Computed values

Formula  Case  Method  Remark  Transition level above valence band of monoclinic HfO2 (+2/+1) [eV]  Transition level above valence band of monoclinic HfO2 (+1/0) [eV]  Transition level above valence band of monoclinic HfO2 (0/-1) [eV]
O vacancy near the interface of monoclinic HfO2(001) on amorphous SiO2  at a depth of 1.5 Å in monoclinic HfO2 from interface 1  HISS  one site in one model; the same calculation in HSE06 missed its lab check  3.93  4.61  6.09